1. NbMoSSe₃ in P3m1: optB88-vdW electronic density of states near the Fermi level (within about 0.2 eV) 0.496 states/eV per atom
2. niobium selenide Nb₂Se₅ in Pmm2: MACE-MPA-0 (machine-learned potential) volume per atom 27 Å³ per atom